Calculated properties

HSEsol predicts that NbW4Mo5 (P4/mmm) has a calculated bandgap of 0.0 eV.
DFT (PBEsol) predicts that a neutral Nb vacancy (VNb) (next to 7 Mn, 6 Nb and 1 Ru) in Nb6Mn5Ru (Immm) (24-atom simulation cell) has a density of states within about 0.4 eV of the Fermi energy of 0.766 states/eV per atom.
DFT (LDA) gives a neutral As vacancy (VAs) (site 3 of 4) in ordered In0.625Ga0.375As0.5Sb0.5 (P1) (supercell size: 32 atoms, reference: pure elements) (remark: doubtful: it includes the strain energy of another functional's geometry) an energy of formation of 2.1 eV.
hybrid DFT (HSE06) predicts that a two-dimensional (2D) nanosheet of TeSe2 has a calculated largest energy gap near the Fermi level of 2.139 eV and a calculated HOMO-LUMO energy gap ΔEHL of 2.139 eV.
PET-OMat-S (machine-learned potential) gives Ca2VO4 (Pbam) a Hill-averaged shear modulus GH of 71.18 GPa, a Hill Young's modulus EH of 180.2 GPa, a νH of 0.266, a longitudinal wave velocity of the polycrystalline aggregate of 7.717 km s⁻¹, a polycrystalline transverse sound velocity of 4.357 km s⁻¹ and a Debye temperature from elastic constants of 624.3 K.
DFT (r2SCAN) gives the NbRhAu (110) surface (I4mm) (4.7 Å thick layer) a calculated bandgap of 0.0 eV.
DFT (r2SCAN) predicts that a neutral Sn antisite on the Pb site (SnPb) (site 1 of 2) in Pb3SnS4 (R-3m) (supercell size: 32 atoms, reference: pure elements) has an energy of formation of 0.5 eV.
r2SCAN+D3(BJ) predicts that a sheet of gamma-InSe (R3m) (2 layers) has a cleavage energy of 0.3 J/m².
hybrid DFT (HSE06) gives the pyrite-type ZnO2 (110) surface (5.2 Å thick layer) a calculated min. direct gap of 2.958 eV.
DFT (PBEsol) gives TaNbP4 (P-1) an energy of mixing ΔE_mix (reference states: NbP2 and TaP2, both in space group C2/m) of -0.768 meV/atom.
hybrid DFT (HSE06) gives the Mg4Pd3Au (11-20) surface (R-3m) (9.0 Å thick layer) a WF of 4.1 eV.
r2SCAN-L predicts that YbIr2 (Fd-3m) has a density of states within about 0.4 eV of the Fermi energy of 0.883 states/eV per atom.
vdW-DF2 predicts that In2GaAlP2As2 (C2) has an energy of mixing ΔE_mix (reference states: Ga3AlP2As2 and In3AlP2As2, both in space group Fmm2) of 3.526 meV/atom.
DFT (PBEsol) predicts that Mg2TaPt3 (P4/mmm) has a heat of formation of -0.8 eV per atom.
DFT (r2SCAN) predicts that Na3Bi (P-3c1) has a heat of formation of -0.5 eV per atom. Experimentally, Na3Bi (P63/mmc) has a formation enthalpy of -190.5 kJ/mol.
HSEsol gives the FeCo3Ni8 (10-10) surface (P-31m) (11.0 Å thick layer) (remark: doubtful: the cells may be in different spin or electronic states, so their differences needn't come from the stated change) a WF of 4.2 eV.
hybrid DFT (HSE06) predicts that the CrPtNi3 (010) surface (C2/m) (7.2 Å thick layer) has a density of states within about 0.2 eV of the Fermi energy of 0.741 states/eV per atom.
r2SCAN+D4 gives ordered CuZn0.5Cd0.5GaS3 (P1) an electron effective mass m* of 0.17 mₑ.
DFT (PBEsol) predicts that a (001)-oriented slab of Nb2Cu (about 9 Å thick, with chromium in place of the outermost niobium) has an average distance from each atom to its closest neighbor of 2.580 Å, a height difference Δz between the highest and lowest atoms of 6.536 Å and a minimum distance d_min from a substitution site to any atom in the rest of the slab of 2.582 Å.
DFT (PBEsol) predicts that a Co substitutional on Ni (CoNi) (site 3 of 5) in FePtNi5 (R3m) (5% Co-doped) has a lattice constant a of 2.555 Å, a unit-cell parameter c of 42.52 Å, a ⟨d⟩ from the doped site to its 12 NNs of 2.540 Å and a ΔV_atom/V_atom of 0.099 %.
MACE-MPA-0 (machine-learned potential) predicts that the BaPdCuGa (11-20) surface (R3m) (6.6 Å thick layer) has a surface formation energy of 0.7 J/m².
mBEEF predicts that the HfMn4As2 (100) surface (P4_2/mnm) (10.4 Å thick layer) (remark: doubtful: it includes the strain energy of another functional's geometry) has a surface formation energy of 1.0 J/m².
DFT (PBEsol) gives Sc5In2Al (I4/mmm) a V/N of 21 Å^3/atom.
DFT (LDA) predicts that the PdAu2Zn6 (100) surface (C2/m) (8.3 Å thick layer) has a WF of 4.5 eV.
hybrid DFT (HSE06) gives Ta9MoNb2C6 (Cm) (two dopants in close proximity) (remark: doubtful: it includes the strain energy of another functional's geometry) a pair interaction energy E_int (negative values indicate attraction) of 0.092 eV.
r2SCAN+SOC predicts that a Si substitutional on Sb (SiSb) in Hf2CSb (R-3m) (sublattice concentration 1/7) (remark: doubtful: it includes the strain energy of another functional's geometry) has a substitution energy E_sub of 0.3 eV.
MACE-MPA-0 (machine-learned potential) predicts that Zn5SSe3Te (R3m) has a lowest zone-center optical phonon frequency (negative if imaginary) of 31.80 cm^-1.
DFT (r2SCAN) predicts that Sb substituting for Ni in HfNi2Si2 (I4/mmm) (1 in 10) has a lattice constant a of 3.744 Å, a unit-cell parameter c of 9.881 Å, a ⟨d⟩ from the doped site to its 4 NNs of 2.546 Å and a ΔV_atom/V_atom of 3.828 %.
vdW-DF-C09 predicts that a neutral Rb vacancy in Rb2NbSeCl5 (I4mm) (36-atom cell, from the pure elements) (remark: doubtful: it includes the strain energy of another functional's geometry) has an energy of formation of 5.2 eV.
hybrid DFT (HSE06) predicts that Zr substituting for In in CuInTe2 (I-42d) (1 in 10) has a lattice constant a of 6.242 Å, a unit-cell parameter c of 12.59 Å, a ⟨d⟩ from the doped site to its 4 NNs of 2.815 Å and a ΔV_atom/V_atom of 0.273 %.
r2SCAN+rVV10 predicts that the (001) surface of TiVGe (P4/nmm) (14.0 Å film) has a surface formation energy of 2.2 J/m².
PBEsol+D3(BJ) gives the CrB-type YGe (100) surface (4.2 Å thick layer) a WF of 3.7 eV.